Simulation summary

Task: estimate the r2SCAN+rVV10 result for the reaction Si-H* + Sn(iPr)(NMe2)3 → Si-Sn(iPr)(NMe2)2* + HNMe2 (ligand exchange on a hydrogen-ended surface) on Si(100)-(2×1):H (one H per dimer atom) (in-plane supercell area of 1.18 nm²) (remark: its k-points omit Γ, so the gap may be too wide).
Answer: position of the reacted slab's lowest empty electronic state relative to E_vac after release of any product gas -3.34 eV

Task: estimate the HSE06-D3(BJ)//r2SCAN+rVV10 result for the reaction O-SiMe2Cl* + H2O → O-SiMe2(OH)* + HCl (co-reactant's ligand exchange; following O-H* + SiMe2Cl2 → O-SiMe2Cl* + HCl; the grafted Si is bonded to one O of the surface) on α-cristobalite SiO2(101) at a hydroxyl coverage of 4.9 nm⁻² (one OH per silanol Si) (in-plane supercell area of 1.63 nm²).
Answer: position of the reacted slab's lowest empty electronic state relative to E_vac after release of any product gas -1.24 eV

Task: estimate the HSE06-D3(BJ)//r2SCAN+rVV10 result for the etch step (*Ge)(*Si)(*SiH)GeF + HF(g) + H2O(g) → (*Ge)(*Si)GeF2 + *SiH2 + H2O(g) (HF breaking the Ge-Si dimer bond, with H2O as the proton's relay) on (2×1)-reconstructed Si0.5Ge0.5(100) surface with each dimer atom terminated by one hydrogen atom (reacting Ge with initial Ge–F 1.77 Å, Ge–Si 2.40 and 2.46 Å and Ge–Ge 2.44 Å, 2.46 Å bond cleaved, 1.22 nm² supercell) (remark: its k-points omit Γ, so the gap may be too wide; one random arrangement of the alloy).
Answer: bottom of the slab's unoccupied states relative to vacuum at the end of the step, with any evolved gas removed -3.52 eV

Task: estimate the HSE06-D3(BJ)//r2SCAN+rVV10 result for the etch step (*Ge)GeH3 + HCl(g) → *GeH + GeH3Cl(g) (HCl breaking the last Ge-Ge back bond) on Ge(111) with a monolayer of H (one on each outermost Ge atom) (simulation cell of 1.25 nm²) (remark: its k-points omit Γ, so the gap may be too wide).
Answer: bottom of the slab's unoccupied states relative to vacuum at the end of the step, with any evolved gas removed -3.06 eV